Computed values

compound	symmetry	case	method	remark	result
low-density amorphous InGaZnO4 (5.53 g/cm³)	-	In atom (bonded to 5 O; 2.61 Å from the defect) at interstitial H (charge +1; as a hydroxyl; nearest metals Zn at 2.5 Å, In at 2.6 Å, Zn at 2.6 Å, Ga at 2.7 Å and Zn at 2.9 Å)	r2SCAN meta-GGA	not checked against measurements; a learned potential made the glass; the structure isn't a minimum in HSE06; includes a lasting rearrangement of the glass; without the cell's charged background, about 0.2 eV higher per unit of positive charge; with the core hole its sign may differ	initial-state In 1s core-level binding energy shift relative to the In average in the defect-free film 0.05 eV; initial-state In 1s core-level binding energy shift relative to the same atom in the defect-free structure 0.19 eV
substrate-free Hf0.5Zr0.5O2 film 6 cation layers thick, cut parallel to the (001) plane of the tetragonal P42/nmc crystal	-	1 HF adsorbed on each side of the slab per 26 Å² cell, Hf and Zr on alternating planes, indexed to a 3.6 × 3.6 × 5.2 Å bulk cell	HSE06 on r2SCAN+rVV10 geometries	not checked against measurements; the film left that phase as it relaxed, and what it became depends on the search	slab energy in excess of the bulk crystal and free HF at 0 K, divided by the total area of both surfaces -0.128 J/m²; energy measured from the monoclinic (P21/c) bulk and a reservoir of free HF at 0 K 90.2 meV per cation; reaction energy per HF taken up by the bare film (negative if exothermic) -2.282 eV
the reaction Al(CH3CH(CH2)CH3)2* + ScBr3* → Al(CH3CH(CH2)CH3)2Br* + ScBr2* on Al/Sc-terminated Al3Sc(111)	-	-	optB88-vdW//rev-vdW-DF2	this method puts whole depositions too far uphill	reaction energy for separately adsorbed reactants and products 0.84 eV
AlN (wurtzite), Lu content 8.33% of cation sites	-	(0001) film, biaxial strain ε = +1%, one quasi-random cation arrangement in an Al44Lu4N48 cell	DFT (PBEsol)	not checked against measurements	cell parameter a 3.196 Å; lattice constant c 4.976 Å
RuAl(110) with 1.0 Br per nm² on its terrace	-	etch step *Al + *Br → AlBr(g) (the Al is an adatom, and takes Br from the terrace), surface area of 1.00 nm² per cell	RPBE//r2SCAN+rVV10	not checked against measurements; its electronic state is in doubt; r2SCAN+rVV10's magnetism here may be an artefact	activation energy 0.34 eV; reverse activation energy from the adsorbed products 0.71 eV; overall energy barrier, desorption included (largest energy rise from any state to any later state) 2.60 eV
bare W(110) surface	-	reaction Ta(NMe2)5 → Ta(NMe2)4* + NMe2* (Ta(NMe2)5 = pentakis(dimethylamido)tantalum) at a full inhibitor layer of butanethiol (bound by BuSH → C4H9* + S* + ½ H2; 2.7 per nm²), 1.48 nm² slab cell, gas phase at 10 Pa	transition-state theory on optB88-vdW//r2SCAN+rVV10	not checked against measurements; a product has no bond to the surface, and might desorb; an unconfirmed saddle; the inhibitors move aside, over an unknown barrier; the product can fall back, so it assumes a further step that takes 1 s; with estimated vibrations	log10 of the net rate per site in s⁻¹ at 150 °C, ignoring competing reactions -15.1; log10 of the net rate per site in s⁻¹ at 250 °C, ignoring competing reactions -15.7; log10 of the net rate per site in s⁻¹ at 350 °C, ignoring competing reactions -16.1
hydrogenated amorphous carbon (a-C:H) with 36% H (modelled as C96H54)	-	one N2 molecule, at one cell's bottleneck, in a ring of 26 C atoms, centred 1.4 Å from the nearest atom of the undisturbed glass, closest contact N to H 1.69 Å	PBE0-D3(BJ) on r2SCAN+rVV10 geometries	not checked against measurements; the glass is a bond-switching model; for the intact gas, which may also react with the glass	permeation barrier (highest point on the lowest-barrier path through the glass, relative to the free gas) 2.27 eV; activation energy for diffusion, from the most stable site to the top of the easiest path through the glass 2.55 eV
pseudomorphic Co film on Au(111)	-	2 ML film	r2SCAN+rVV10	-	Φ 4.04 eV; minimum first-layer–substrate Au distance 2.69 Å; Bader charge q per atom, first atomic layer 0.23 e; size of the outermost atomic layer's Hirshfeld spin moment, per atom 2.14 Bohr magnetons; surface d-band center vs. E_F, top layer -2.13 eV
Tl2Hg2Ba	P42/mnm	crystal structure from r2SCAN	PBEsol + Boltzmann transport with a constant mean free path	the same calculation in r2SCAN missed its lab check; the mean Hall coefficient's sign depends on the scattering that is assumed	apparent charge-carrier density from the modulus of the mean Hall constant at 295 K 5.86 ×10²² cm⁻³; Hall mobility per nm of mean free path at 295 K 0.346 cm² V⁻¹ s⁻¹
H-transfer step from adsorbed CH3CH2C to the Mo(110) surface, CH3CH2C* → CH3CHC* + H*	-	-	harmonic transition-state theory on rev-vdW-DF2	this method missed its lab check on barriers	decadic logarithm of the forward rate coefficient in s⁻¹ at 200 °C 9.5; decadic logarithm of the forward rate coefficient in s⁻¹ at 300 °C 10.0; decadic logarithm of the forward rate coefficient in s⁻¹ at 400 °C 10.4; log10 k_b (s⁻¹ per site, unit coverages) at 300 °C 7.7
first intermediate in the aqueous cleavage of the Si-O bond of Si(OH)3-OSiH3 (a cluster model of SiO2) by water	-	6 further explicit waters, in pure water, associative path; at this point: adduct	ωB97M-V/SMD//B3LYP-D4	-	WBI(Si–O_leaving) 0.51; partial charge on the central Si from IAO population analysis 1.86 e; partial charge on the leaving oxygen from intrinsic atomic orbital analysis -1.02 e
gas-phase protolysis MoO2Cl2 + CH3CH(CH3)OH → MoO2(CH3CH(CH3)O)Cl + HCl	-	-	transition-state theory with Eckart tunneling on ωB97M-V//ωB97X-D3(BJ)	this method missed its lab check on rates	log10 of the high-pressure-limit rate constant (cm³ molecule⁻¹ s⁻¹) at 100 °C -18.2; log10 of the high-pressure-limit rate constant (cm³ molecule⁻¹ s⁻¹) at 200 °C -17.6; log10 of the high-pressure-limit rate constant (cm³ molecule⁻¹ s⁻¹) at 300 °C -17.2; log10 of the high-pressure-limit rate constant (cm³ molecule⁻¹ s⁻¹) at 400 °C -17.0
SiF4 adsorbed at the fluorinated (-111) face of monoclinic ZrO2, 18.0 F per square nanometre	-	undissociated, 0.75 molecules/nm²	r2SCAN+rVV10	the surface is metastable, as it has a lower form	closest bonding distance of adsorbate F to surface Zr 2.64 Å; largest change in Si-F bond length on adsorption 0.028 Å
gaseous PdOF	-	name: fluorooxopalladium	ωB97M-V without VV10//ωB97X-D3(BJ)	not checked against measurements	rotationally averaged electronic polarisability in the static limit 5.31 Å³
amorphous Ga-Zn-O with Ga:Zn = 2:1	-	Ga atom (neighbours O at 1.87, 1.88 and 1.88 Å; H at 1.66 Å; nearest metal Zn at 2.90 Å; 1.66 Å from the defect) at an O vacancy holding one H (charge 0; as H on metal; the missing O was bonded to 2 Ga and 1 Zn; nearest metals Ga at 1.7 Å, Ga at 2.1 Å, Zn at 2.2 Å, Ga at 3.1 Å and Ga at 3.3 Å)	LAK on r2SCAN geometries	not checked against measurements; a learned potential made the glass; it may ionize in a larger cell; the isotropic part lacks core polarization; this form is never the stable one in HSE06	isotropic hyperfine coupling a_iso of gallium-69 -58.6 MHz; gallium-69 principal hyperfine value of least magnitude -51.2 MHz; ⁶⁹Ga HFC tensor principal value of intermediate magnitude -61.0 MHz; ⁶⁹Ga hyperfine coupling A_zz (largest-magnitude principal value) -63.8 MHz
alpha-Al2O3	R-3c	N on O's site next to a vacancy of Al, in its lowest form at each charge	r2SCAN meta-GGA	its two charges lie on unlike sites or axes; not checked against measurements	trap level E_t − E_v (−1/−3) 2.12 eV; pressure coefficient of the (-1/-3) transition level relative to the valence band maximum 15 meV/GPa; d[E_C − ε(-1/-3)]/dP 35 meV/GPa
180° (010) wall between ferroelectric domains of Pca21 orthorhombic HfO2	-	under -2% biaxial strain in the plane perpendicular to the polar axis, tetragonal pattern retained, polar layers displaced by ½ unit cell	r2SCAN+rVV10	not checked against measurements	domain wall energy per unit area 455.7 mJ/m²; barrier for the whole wall to move one step, with oxygen staying in its cation tetrahedron 130.6 mJ/m²; 0 K critical field E_c for uniform domain wall translation without oxygen leaving its cation tetrahedron 5.9 MV/cm; change in polarization across the wall, with oxygen staying in its cation tetrahedron 120.4 μC/cm²; domain-wall expansion (wall-normal) 9 pm
heavily doped Ge (Fd-3m) with C substituting for 1.56% of the host atoms (6.8×10²⁰ cm⁻³)	-	neutral dopants arranged periodically, fixed undoped r2SCAN cell, without spin-orbit interaction, E_c evaluated at L	r2SCAN meta-GGA	not checked against measurements; other states lie between the host-like edges; the doped cell is a semimetal	calculated HOMO–LUMO gap of the doped supercell over the sampled k-points 0.000 eV
gas-phase cleavage of the parent ion SnF3I⁺ into the fragment ion SnF3⁺ and atomic I	-	-	ωB97M-V//ωB97X-D3(BJ)	not checked against measurements	dissociation energy at 0 K 1.95 eV
Br atom loss from gaseous RhBr4 to form RhBr3	-	-	B2GP-PLYP-D3(BJ)//ωB97X-D3(BJ)	not checked against measurements; a ground state's spin is unsure	D_0 1.79 eV
Si(OH)2F-OSiH3 + NH4⁺/F⁻ (aqueous Si–O cleavage, SiO2 cluster model)	-	associative reaction path, 1 M etchant as a preformed complex, 3 added explicit waters	ωB97M-V/C-PCM//B3LYP-D4	this method missed its lab check; the change with temperature is unreliable	per-bond log10 TST rate (rate in s⁻¹) for 1 M preassociated etchant at T = 80 °C 2.7
gas-phase dissociation SiMeCl3⁻ → SiCl3⁻ + CH3	-	-	ωB97M-V//ωB97X-D3(BJ)	not checked against measurements	dissociation energy at 0 K 1.28 eV
O vacancy whose neighbors include 2 N in place of 2 O, near the interface of a-HfO2 on a-InGa3Zn2O8	-	z = 0.7 Å into amorphous InGa3Zn2O8, with z = 0 at interface 1	HISS	one site in one model; the glass itself may hold the carrier; the defect moves or rebonds away from this site; includes a wider rearrangement of the stack; the same calculation in HSE06 missed its lab check	(+3/+2) charge transition level above the a-InGa3Zn2O8 VBM 2.84 eV; (+3/0) charge transition level above the a-InGa3Zn2O8 VBM 2.86 eV; (+2/0) charge transition level above the a-InGa3Zn2O8 VBM 2.86 eV
the gas-phase dissociative electron attachment e⁻ + MoCp2(OH)2 → MoCp2(OH) + OH⁻	-	-	r2SCAN-D4//ωB97X-D3(BJ)	not checked against measurements	thermochemical threshold at 0 K 1.43 eV